DFT results

titanium silicide (TiSi) [Pnma, #62], Mn diffusion via vacancies, on Ti's site, paired with a vacancy of Ti, axes b < c < a
functional: DFT-r2SCAN
remark: not checked against measurements; activation energies built on it missed their lab check
Em along [010]: 3.15 eV
upper bound on the 3D migration barrier: 3.62 eV
energy of the highest solute–vacancy exchange transition state above the lowest-energy solute–vacancy pair: 1.96 eV

IrO2 [P42/mnm], Fe migration by the vacancy mechanism, on Ir's site, paired with a vacancy of Ir
functional: RPBE on r²SCAN geometries
remark: not checked against measurements; a saddle isn't fully relaxed; a lower path may be missing; activation energies built on it missed their lab check
barrier to long-range 3D migration: 3.81 eV
energy of the highest solute–vacancy exchange transition state above the lowest-energy solute–vacancy pair: 1.88 eV

rhodium silicide (RhSi) [Pnma, #62], La diffusion via vacancies, on Si's site, paired with a vacancy of Si, axes b < a < c
functional: optB86b-vdW on r²SCAN geometries
remark: not checked against measurements; activation energies built on it missed their lab check
Em along [010]: 2.17 eV
upper bound on the 3D migration barrier: 2.84 eV
energy of the highest solute–vacancy exchange transition state above the lowest-energy solute–vacancy pair: 2.17 eV

diffusion of the interstitial B along the Σ5 (210)[001] symmetric tilt grain boundary in fluorite NiSi2
functional: RPBE
remark: not checked against measurements; a path might leave an antisite behind
Em along [001]: 1.51 eV
Em along [1-20]: 1.51 eV

Ni [Fm-3m, #225], He interstitial migration, path: the lowest for long-range travel
functional: DFT-PBEsol
activation energy for migration: 0.12 eV

titanium silicide (TiSi2) [Fddd, #70], Re interstitial migration, axes a < b < c
functional: DFT-r2SCAN
remark: not checked against measurements
Em along [1-10]: 1.00 eV
barrier to long-range 3D migration: 1.08 eV
solution energy at the highest saddle point, relative to bulk Re: 3.75 eV
energy cost of the true interstitial over the most stable form, where it replaces a host atom on its site: 0.23 eV
interstitial migration energy Em along a path that never takes a substitutional site: 0.77 eV

molybdenum silicide (MoSi2) [I4/mmm, #139], Cd interstitial migration
functional: DFT-r2SCAN
remark: not checked against measurements; a lower, disordered structure isn't counted
Em in the (001) plane: 1.18 eV
upper bound on the 3D migration barrier: 3.39 eV

molybdenum carbide (Mo2C) [Pbcn, #60], Ga interstitial migration, axes a < c < b
functional: RPBE on r²SCAN geometries
remark: not checked against measurements
Em along [001]: 1.26 eV
barrier to long-range 3D migration: 2.12 eV
solution energy at the highest saddle point, relative to bulk Ga: 5.89 eV

tantalum aluminum carbide (Ta2AlC) [P63/mmc, #194], In interstitial migration
functional: PBEsol on r²SCAN geometries
remark: not checked against measurements; may be too low, as another hop didn't converge
Em in the (001) plane: 0.14 eV
upper bound on the 3D migration barrier: 8.87 eV
solution energy at the highest saddle point, relative to bulk In: 2.86 eV

diffusion of the W vacancy along the coincidence interface of tetragonal WSi2(110) with N-terminated TiN(111), matched at 4:9 surface cells, rotated by 0.2°, TiN strained by 1.2% and 0.4%
functional: RPBE
remark: the same calculation in r2SCAN missed its lab check; an idealized interface
Em along [-111]: 2.32 eV
migration barrier along the easiest direction, referenced to bulk: -3.43 eV
migration barrier in the easiest direction minus the bulk's, plus the segregation energy: -5.85 eV

ScAl intermetallic [Pm-3m, #221], Ta diffusion via vacancies, on Al's site, paired with a vacancy of Al
functional: PBEsol on r²SCAN geometries
remark: not checked against measurements; the whole cell distorts, so it may depend on the cell's size; an upper bound; activation energies built on it missed their lab check
barrier to long-range 3D migration: 2.73 eV
energy of the highest solute–vacancy exchange transition state above the lowest-energy solute–vacancy pair: 2.20 eV

NbC [Fm-3m], Be migration by the vacancy mechanism, on C's site, paired with a vacancy of C
functional: optB86b-vdW on r²SCAN geometries
remark: not checked against measurements; sensitive to the numerical settings; activation energies built on it missed their lab check
barrier to long-range 3D migration: 2.36 eV
energy of the highest solute–vacancy exchange transition state above the lowest-energy solute–vacancy pair: 2.18 eV

magnesium oxide (MgO) [Fm-3m, #225], Sn interstitial migration, path: the lowest for long-range travel, charge +4
functional: DFT-HSE06
remark: not checked against measurements
activation energy for migration: 3.32 eV
volume of migration, defined as +∂Em/∂p: 9.4 Å^3
biaxial strain sensitivity of the activation energy for migration, (001) plane, tension positive, signed minimum over orientations: -512 meV/%
biaxial strain sensitivity of the activation energy for migration, (001) plane, tension positive, signed maximum over orientations: 55 meV/%
minimum strain derivative of the migration barrier over orientations, uniaxial stress along [110] (tensile strain positive): -290 meV/%
upper limit over orientations of the slope of hopping barrier versus tensile strain, uniaxial loading along [110]: 35 meV/%

HfB2 [P6/mmm], Co migration by the interstitial mechanism
functional: RPBE on r²SCAN geometries
remark: not checked against measurements
Em in the (001) plane: 1.91 eV
barrier to long-range 3D migration: 2.22 eV
energy cost of the true interstitial over the most stable form, where it replaces a host atom on its site: 1.47 eV
interstitial migration energy Em along a path that never takes a substitutional site: 0.45 eV

RuTi [Pm-3m], Li migration by the vacancy mechanism, on Ti's site, paired with a vacancy of Ti
functional: DFT-r2SCAN
remark: not checked against measurements; an upper bound; activation energies built on it missed their lab check
barrier to long-range 3D migration: 2.67 eV
energy of the highest solute–vacancy exchange transition state above the lowest-energy solute–vacancy pair: 1.45 eV

diffusion of the pair of substitutional Si and a vacancy on Ti sites along the Σ13 (510)[001] symmetric tilt grain boundary in rock-salt TiN
functional: DFT-PBEsol
remark: not checked against measurements; not relaxed in its magnetic state
Em along [001]: 2.44 eV
migration barrier along the easiest direction, referenced to bulk: -1.53 eV
migration barrier in the easiest direction minus the bulk's, plus the segregation energy: -2.73 eV

Ni2Al3 [P-3m1], Co migration by the vacancy mechanism, on Al's site, paired with a vacancy of Al
functional: optB86b-vdW on r²SCAN geometries
remark: not checked against measurements; an upper bound; activation energies built on it missed their lab check
Em in the (001) plane: 1.10 eV
upper bound on the 3D migration barrier: 1.32 eV
energy of the highest solute–vacancy exchange transition state above the lowest-energy solute–vacancy pair: 1.10 eV

vanadium nitride (VN) [P-6m2, #187], Mo interstitial migration
functional: DFT-r2SCAN
remark: not checked against measurements; a lower path may be missing
Em in the (001) plane: 2.43 eV
upper bound on the 3D migration barrier: 3.18 eV
solution energy at the highest saddle point, relative to bulk Mo: 13.15 eV
interstitial migration energy Em along a path that never takes a substitutional site: 1.58 eV

diffusion of the interstitial F in bulk CsCl-type RuAl
functional: RPBE
remark: not checked against measurements
diffusion barrier: 0.10 eV

Zr [P63/mmc, #194], Os diffusion via vacancies, on Zr's site, paired with a vacancy of Zr
functional: DFT-r2SCAN
remark: not checked against measurements
Em in the (001) plane: 1.18 eV
upper bound on the 3D migration barrier: 1.42 eV
energy of the highest solute–vacancy exchange transition state above the lowest-energy solute–vacancy pair: 1.18 eV
impurity–vacancy binding energy (positive if attractive): 0.36 eV

tungsten nitride (WN) [Pm-3m, #221], vanadium interstitial migration
functional: RPBE on r²SCAN geometries
remark: not checked against measurements; a lower path may be missing
barrier to long-range 3D migration: 6.25 eV
solution energy at the highest saddle point, relative to bulk V: 4.99 eV

diffusion of the interstitial N along the coincidence interface of Al-terminated θ-CuAl2(001) with N-terminated WC-type TaN(0001), matched at 3:15 surface cells, rotated by 15°, TaN strained by 0.1% and -3.7%
functional: DFT-r2SCAN
remark: this method missed its lab check; an idealized interface; some host atoms leave their sites in the lowest form
Em along [010]: 1.78 eV
Em along [-100]: 1.78 eV
migration barrier along the easiest direction, referenced to bulk: 0.01 eV
migration barrier in the easiest direction minus the bulk's, plus the segregation energy: -0.20 eV

palladium silicide (Pd2Si) [P-62m, #189], Re interstitial migration
functional: optB86b-vdW on r²SCAN geometries
remark: not checked against measurements; a lower path may be missing
Em along [001]: 2.71 eV
solution energy at the highest saddle point, relative to bulk Re: 5.22 eV
interstitial migration energy Em along a path that never takes a substitutional site: 2.65 eV

diffusion of the pair of substitutional Mg and a vacancy on Cu sites in bulk θ-CuAl2
functional: DFT-r2SCAN
remark: not checked against measurements; the defect's lowest form includes an antisite, and might come apart; a path might leave an antisite behind
diffusion barrier: 1.11 eV